IrIn intermetallic (Pm-3m, #221) by WC -> density of states within about 0.2 eV of the Fermi level 0.620 states/eV per atom, mean Fermi velocity 3.113 10⁵ m/s
ordered Ga0.5Al0.5 (P-3m1, #164) by DFT-PBE -> density of states within about 0.2 eV of the Fermi level 0.397 states/eV per atom